First-principles data

| Formula | System | Functional | Remark | Result |
|---|---|---|---|---|
| amorphous In-Ga-Zn-O (In:Ga:Zn = 3:1:2) | In atom (with a share of the trapped electrons; neighbours O at 2.13, 2.14, 2.19 and 2.24 Å; nearest metal In at 2.78 Å; 2.05 Å from the defect) at an O vacancy (charge 0; the missing O was bonded to 3 In and 1 Ga; nearest metals In at 1.9 Å, In at 2.1 Å, In at 2.3 Å, Ga at 2.9 Å and Zn at 3.3 Å) | HSE06 ΔSCF on r²SCAN geometries | not checked against measurements; a learned potential made the glass | ΔEB(In 3d) with respect to the pristine-film In average -0.27 eV |
| adsorbed BF₃ on the hydroxylated (001) surface of monoclinic HfO₂, with 7.6 bridging OH groups per nm² | adsorbed as the whole molecule, 0.95 per square nanometre | RPBE-D3//r²SCAN+rVV10 | not checked against measurements | adsorption energy E_ads (negative = exothermic) -1.23 eV |